Calculated properties

Q: What does MS2 give for Ti2Ta2Si3Ge [Pm] (remark: doubtful: it includes the strain energy of another functional's geometry)?
A: The enthalpy of formation is -0.30 eV/atom.

Q: What does DFT-PBE give for GdGeSn [I-4m2, no. 119]?
A: The density is 7.430 g/cm^3, the nearest-neighbor distance averaged over all atoms is 2.832 angstrom, the lattice parameter along the a axis is 4.127 angstrom, the unit cell dimension c is 18.30 angstrom and the mean nearest-neighbour (NN) distance of gadolinium for a coordination number of 12 is 3.422 angstrom.

Task: estimate the PBE+D3(BJ) result for a sheet of InBiPBr (two layers, turned 180°, Bi over In) (remark: doubtful).
Answer: vacuum work function 5.03 eV

Task: estimate the MACE-MPA-0 (machine-learned potential) result for AlInB2N4 [P3m1] (1 + 1 superlattice).
Answer: K0 197 GPa

Q: What does DFT-PBEsol give for TaSbNb2C2S2 [Pmm2, no. 25] (SL with (m, n) = (1, 1))?
A: The density is 8.074 g/cm^3, the nearest-neighbor distance averaged over all atoms is 2.334 angstrom, the lattice parameter along the a axis is 3.069 angstrom, the lattice constant b is 3.111 angstrom, the unit cell dimension c is 12.42 angstrom and the mean nearest-neighbour (NN) distance of tantalum for a coordination number of 6 is 2.371 angstrom.

Task: estimate the PBE+D2 result for In2MnNi [P4/mmm, no. 123].
Answer: magnetic moment 0.81 μ_B/atom

Task: estimate the RPBE result for ordered RhSi0.5Ge0.5 [Pmc2_1, no. 26] (SL with (m, n) = (1, 1)).
Answer: average DOS within approximately ±0.4 eV of the Fermi level 0.381 states/eV per atom

Q: What does DFT-PBEsol give for hexagonal LaCl3?
A: The V/N is 25.7 Å^3/atom.

Q: What does SCAN give for NbSiCSn [Pmn21]?
A: The enthalpy of formation is 0.19 eV/atom.

Task: estimate the PBE+D3 result for Li4BaNaSi2 [Pmm2, no. 25] (SL with (m, n) = (1, 1)) (remark: doubtful).
Answer: average DOS within approximately ±0.4 eV of the Fermi level 0.425 states/eV per atom

Task: estimate the PET-OMat-S+D3(BJ) (machine-learned potential) result for an isolated sheet of CdCl2 (bilayer, parallel stacking, Cl above subsurface Cl).
Answer: interlayer binding energy Eb of the two sheets 0.182 J/m²

Q: What does AM05 give for ordered Zr0.5Ti0.5 [P-6m2, no. 187] (SL with (m, n) = (1, 1))?
A: The average DOS within approximately ±0.4 eV of the Fermi level is 1.212 states/eV per atom.

Task: estimate the PBE+D3(BJ) result for GeSSe [P3m1, no. 156].
Answer: enthalpy of formation -0.24 eV/atom

Q: What does DFT (LDA) give for Cu2AlInO4 [P3m1] (2 + 2 superlattice)?
A: The largest local magnetic moment (spin contribution) is 0.000 Bohr magnetons.

Q: What does PBE+D4 give for an isolated sheet of Bi2Se3 (bilayer, 180° twist, Se on top of Bi)?
A: The interlayer binding energy Eb of the two sheets is 0.361 J/m².

Task: estimate the HSE06@PBE result for an isolated sheet of GaS (two monolayers stacked with a 180° twist, sulfur over hollow sites).
Answer: ionization energy 6.42 eV

Task: estimate the TPSS result for In2Al2SbAsP2 [Pmm2, no. 25] (SL with (m, n) = (3, 3)) (remark: doubtful: it includes the strain energy of another functional's geometry).
Answer: enthalpy of formation -0.27 eV/atom

Task: estimate the GLLB-SC result for Cd2Mg2SeTe3 [Pmm2].
Answer: calculated energy gap 2.29 eV

Task: estimate the PET-OMat-S (machine-learned potential) result for Pt3As [I4/mmm, no. 139].
Answer: enthalpy of formation -0.04 eV/atom

Task: estimate the LDA (VWN)+U result for an isolated sheet of NiClBr.
Answer: magnetic moment 0.67 μ_B/atom

Q: What does DFT-PBEsol give for MAX-phase Nb2GaC (remark: doubtful: it includes the strain energy of another functional's geometry)?
A: The enthalpy of formation is -0.61 eV/atom.

Task: estimate the DFT-PBEsol result for an isolated sheet of HgGeSe2 (bilayer, 180° twist, Se on top of Hg).
Answer: calculated energy gap 0.00 eV

Task: estimate the LAK result for CsLuSe2 [R-3m].
Answer: directionally averaged hole effective mass (harmonic mean) 0.478 m0

Task: estimate the PBE+SOC result for a sheet of GeSe (two layers, turned 180°, Ge over Ge) (remark: doubtful).
Answer: electron affinity χ 4.35 eV